{"formula": "gas-phase dissociative ionization e⁻ + Ti(OMe)3(OSiMe3) → Ti(OMe)3 + OSiMe3⁺ (rearranged) + 2 e⁻", "xc": "ωB97M-V//ωB97X-D3(BJ)", "remark": "not checked against measurements", "thermochemical threshold energy at 0 K [eV]": 10.62}
{"formula": "the gas-phase dissociative ionization e⁻ + V(OH)(OEt)3 → V(OEt)3 + OH⁺ + 2 e⁻", "xc": "r2SCAN-D4//ωB97X-D3(BJ)", "remark": "not checked against measurements", "thermochemical threshold energy at 0 K [eV]": 17.25}
{"formula": "gas-phase AsCl₂⁺ production via e⁻ + AsCl₂(NiPr₂) → AsCl₂⁺ + NiPr₂ + 2e⁻", "xc": "PBE0-D3(BJ)//ωB97X-D3(BJ)", "remark": "not checked against measurements", "thermochemical threshold energy at 0 K [eV]": 11.11}
{"formula": "the gas-phase dissociative ionization e⁻ + Ta(NMe2)4 → Ta(NMe2)3 + NMe2⁺ (rearranged) + 2 e⁻", "xc": "ωB97M-V//ωB97X-D3(BJ)", "remark": "not checked against measurements", "thermochemical threshold energy at 0 K [eV]": 9.38}
{"formula": "gas-phase dissociative ionization e⁻ + As(NH2)(NHtBu)2 → As(NHtBu)2 + NH2⁺ + 2 e⁻", "xc": "r2SCAN-D4//ωB97X-D3(BJ)", "remark": "not checked against measurements", "thermochemical threshold energy at 0 K [eV]": 13.81}
{"formula": "gas-phase ion-pair formation e⁻ + SeCl(NHtBu) → SeCl⁻ + NHtBu⁺ (rearranged) + e⁻", "xc": "B2GP-PLYP-D3(BJ)//ωB97X-D3(BJ)", "remark": "not checked against measurements", "thermochemical threshold energy at 0 K [eV]": 5.11}
{"formula": "gas-phase dissociative electron attachment e⁻ + MgCp(tBu) → MgCp + tBu⁻", "xc": "r2SCAN-D4//ωB97X-D3(BJ)", "remark": "not checked against measurements", "thermochemical threshold energy at 0 K [eV]": 1.98}
{"formula": "Cl⁻ formation from gaseous Ge(GeH₃)Cl₃ by electron-induced ion-pair dissociation, leaving Ge(GeH₃)Cl₂⁺", "xc": "CCSD(T)//ωB97X-D3(BJ)", "remark": "not checked against measurements", "thermochemical threshold energy at 0 K [eV]": 7.85}
{"formula": "gas-phase dissociative ionization e⁻ + Si(nBu)Cl3 → Si(nBu)Cl2 + Cl⁺ + 2 e⁻", "xc": "CCSD(T)//ωB97X-D3(BJ)", "remark": "not checked against measurements", "thermochemical threshold energy at 0 K [eV]": 17.72}
{"formula": "the gas-phase ion-pair formation e⁻ + MnCp(C2H4)(CO)2 → Mn(C2H4)(CO)2⁺ + Cp⁻ + e⁻", "xc": "r2SCAN-D4//ωB97X-D3(BJ)", "remark": "not checked against measurements; the double hybrid and the other functionals disagree", "thermochemical threshold energy at 0 K [eV]": 9.03}
{"formula": "gas-phase dissociative ionization e⁻ + Cr(CO)4(CNMe) → Cr(CO)4 + CNMe⁺ + 2 e⁻", "case": "CNMe: methyl isocyanide", "xc": "ωB97M-V//ωB97X-D3(BJ)", "thermochemical threshold energy at 0 K [eV]": 13.16}
{"formula": "gas-phase ion-pair formation e⁻ + PdCl2(tmeda) → PdCl2⁻ + tmeda⁺ + e⁻", "case": "tmeda: tetramethylethylenediamine", "xc": "B2GP-PLYP-D3(BJ)//ωB97X-D3(BJ)", "remark": "not checked against measurements", "thermochemical threshold energy at 0 K [eV]": 6.36}